DFT results

LuFeC2 [P4/nmm] | DFT (PBEsol) | total magnetic moment per atom 0.19 μB per atom
VSn3S7Se [P3m1] | DFT (PBEsol) | total magnetic moment per atom 0.09 μB per atom